Task: estimate the vdW-DF-cx result for Mg2SnSiN4 (space group I-4) (-3% biaxial strain in the (001) plane).
Answer: harmonic mean of the directional hole effective masses 1.311 mₑ